Q³ α-cristobalite SiO2(101) surface (4.9 SiOH nm⁻²), band of the Si-O stretch of OH bonded to Si (mixed with the motion of the slab's own bonds; bend of OH bonded to Si; the lower in wavenumber of 2 such; 2 modes per cell) at the reacting site after the step O-Hf(C5H5)2Cl* + H2O → O-Hf(C5H5)2(OH)* + HCl (earlier: HfCp2Cl2 binds at O-H and loses Cl as HCl), cell area 1.6 nm² / r²SCAN+rVV10 (remark: not checked against measurements; the product may have lower forms) / infrared intensity (per cell, field normal to the surface): 110 km/mol
hydroxylated α-Al2O3(0001), with 15.3 bridging OH per nm², band of the O-H stretch of hydrogen-bonded OH bonded to two Al and Ru (the lower in wavenumber of 2 such; one mode per cell) at the reacting site after the step O-H* + RuCp2 → O-Ru(C5H5)* + CpH, 1.4 nm² cell / PBEsol (remark: not checked against measurements; the product may have lower forms; rough, from few k-points) / infrared intensity (per cell, summed over both in-plane directions): 960 km/mol
adsorbate-free Si(100) with tilted dimers in a p(2×2) arrangement, band of the skeletal bend at N bonded to two C, Hf and Si (mixed with the skeletal bend at Si bonded to N and three Si; Hf-N stretch of N bonded to two C, Hf and Si; one mode per cell) at the reacting site after the step HfCp(NMe2)3 → Hf(C5H5)(NMe2)2* + NMe2*, cell area 1.2 nm² / r²SCAN+rVV10 (remark: not checked against measurements; the product may have lower forms) / infrared intensity (per cell, field normal to the surface): 0.3 km/mol
uncovered (0001) face of ruthenium, band of the antisymmetric Ru-C stretch of CH2 bonded to three Ru (the lower in wavenumber of 2 such; one mode per cell) at the reacting site after the step Me* → CH2* + H* (earlier: Me is adsorbed alone), cell area 1.0 nm² / rev-vdW-DF2 (remark: not checked against measurements; the product may have lower forms) / infrared intensity (per cell, field normal to the surface): 0.2 km/mol